First-principles data

With GGA-PBEsol, we obtain for orthorhombic intermetallic MoIr<sub>2</sub>(100) in Pnma, No. 62 (thickness t = 9.5 Å) a work function Φ of 4.99 eV.
With HSE, we obtain for monoclinic intermetallic FeCo<sub>2</sub>Pt<sub>5</sub>Ni<sub>2</sub>(110) in P2/m, No. 10 (thickness t = 4.6 Å) a work function Φ of 4.95 eV.
With r2SCAN+D3(BJ)-ATM, we obtain for cubic intermetallic MgZrPd<sub>2</sub>(110) in Fm-3m, No. 225 (thickness t = 9.2 Å) a work function Φ of 3.92 eV.
With r²SCAN, we obtain for orthorhombic Ag<sub>2</sub>GeTe<sub>3</sub>(010) in Imm2, No. 44 (thickness t = 13.1 Å) a work function Φ of 4.98 eV.
Calculations on trigonal intermetallic Mg<sub>6</sub>Pt<sub>2</sub>Ag(10-10) in P-3m1, No. 164 (thickness t = 15.9 Å) with WC yield a work function Φ of 2.95 eV.
Calculations on orthorhombic intermetallic AuCu<sub>3</sub>(110) in Pmmm, No. 47 (thickness t = 4.3 Å) with GGA-PBEsol yield a work function Φ of 5.08 eV.
With HSE, we obtain for trigonal intermetallic SrCaAu<sub>2</sub>Zn<sub>2</sub>(11-20) in P-3m1, No. 164 (thickness t = 9.0 Å) a work function Φ of 3.13 eV.
With HSE, we obtain for the (100) surface of Pd7ZnSb2As2 in I4/mmm (8.0 Å film) a work function Φ of 4.56 eV.
Calculations on tetragonal intermetallic Hf<sub>2</sub>Ir(001) in I4/mmm, No. 139 (thickness t = 15.6 Å) with MVS yield a work function Φ of 4.35 eV.
With HSE, we obtain for tetragonal intermetallic LaNi<sub>4</sub>In<sub>6</sub>(001) in I-42m, No. 121 (thickness t = 4.7 Å) a work function Φ of 4.03 eV.
Calculations on the (11-20) surface of AuCu5Sn6 in R-3 (10.8 Å film) with vdW-DF-cx yield a work function Φ of 4.29 eV.
Calculations on the (100) surface of RhAu3Cu4 in C2/m (8.0 Å film) with r²SCAN yield a work function Φ of 4.83 eV.
Calculations on the (110) face of cubic NiAlGe (nickel aluminum germanide) in F-43m, No. 216 (thickness t = 9.9 Å) with HSEsol yield a work function Φ of 4.77 eV.
Calculations on tetragonal intermetallic Ta<sub>8</sub>Cr(110) in I4/mmm, No. 139 (thickness t = 6.9 Å) with GGA-PBEsol yield a work function Φ of 4.90 eV.
With r2SCAN+rVV10, we obtain for the (110) face of cubic AuNiSb (gold nickel antimonide) in F-43m, No. 216 (thickness t = 4.2 Å) a work function Φ of 4.77 eV.
With r²SCAN, we obtain for Si<sub>B</sub> in a sheet of BSe (1-in-32 replacement) a work function Φ of 2.78 eV.
Calculations on orthorhombic intermetallic Hf<sub>5</sub>Ru<sub>6</sub>Sn(001) in Immm, No. 71 (thickness t = 6.8 Å) with GGA-PBEsol yield a work function Φ of 4.58 eV.
Calculations on the (100) surface of Ta5Mo4 in I4/mmm (4.8 Å film) with GGA-PBEsol yield a work function Φ of 3.76 eV.
Calculations on monoclinic intermetallic AgZn<sub>4</sub>(100) in C2/m, No. 12 (thickness t = 11.8 Å) with r2SCAN+D4 yield a work function Φ of 4.26 eV.
Calculations on the (10-10) face of hexagonal YAuSi (yttrium gold silicide) in P-62m, No. 189 (thickness t = 6.0 Å) with TM yield a work function Φ of 3.18 eV.
Calculations on a (001) film of NiCu (about 8 Å thick ({10-11} on the underlying hexagonal axes), with Pt for the outermost Cu) with vdW-DF-cx (remark: doubtful: the cells may differ in a second way, such as a distortion that only some of them made, so their differences needn't come from the stated change) yield a work function Φ of 5.47 eV.
Calculations on tetragonal intermetallic V<sub>2</sub>Pt<sub>3</sub>Zn(101) in P4/mmm, No. 123 (thickness t = 10.6 Å) with SOGGA yield a work function Φ of 4.41 eV.
With r2SCAN+SOC, we obtain for tetragonal intermetallic Pt<sub>5</sub>Al(110) in P4/mmm, No. 123 (thickness t = 7.9 Å) a work function Φ of 5.31 eV.
Calculations on tetragonal intermetallic Sc<sub>5</sub>MnCu<sub>4</sub>(110) in P4/mmm, No. 123 (thickness t = 9.0 Å) with HISS yield a work function Φ of 3.68 eV.
With mBEEF, we obtain for orthorhombic GaB<sub>2</sub>As<sub>2</sub>Sb(100) in Imm2, No. 44 (thickness t = 5.3 Å) a work function Φ of 5.23 eV.
Calculations on the (11-20) surface of LaPdSi in P63/mmc (8.4 Å film) with GGA-PBEsol yield a work function Φ of 3.83 eV.
With r2SCAN+rVV10, we obtain for rhombohedral intermetallic Mo<sub>6</sub>Ni<sub>7</sub>(10-11) in R-3m, No. 166 (thickness t = 8.0 Å) a work function Φ of 4.54 eV.
With HISS+SOC, we obtain for a (0001) film of Ir (about 13 Å thick, with Pd for the outermost Ir) a work function Φ of 4.94 eV.
Calculations on the (110) face of tetragonal Nb<sub>2</sub>Co<sub>2</sub>GaSb (niobium cobalt gallium antimonide) in I-42d, No. 122 (thickness t = 8.2 Å) with r2SCAN+rVV10 yield a work function Φ of 4.27 eV.
Calculations on a (0001) film of intermetallic Rh<sub>2</sub>In<sub>3</sub> (t ≈ 11 Å, outermost In atoms replaced with Al) with r²SCAN yield a work function Φ of 4.68 eV.
With GGA-PBEsol, we obtain for the (110) surface of TaOsSb in F-43m (13.1 Å film) (remark: doubtful) a work function Φ of 4.35 eV.
Calculations on the (11-20) face of hexagonal Cr<sub>3</sub>N (chromium nitride) in P6<sub>3</sub>22, No. 182 (thickness t = 11.5 Å) with HSE yield a work function Φ of 3.56 eV.